## LiNa5S6 [Amm2, No. 38], -2.25% (001) biaxial strain, out-of-plane dimension fixed
DFT (LDA) results
hole mass (harmonic mean over directions): 0.915 m_e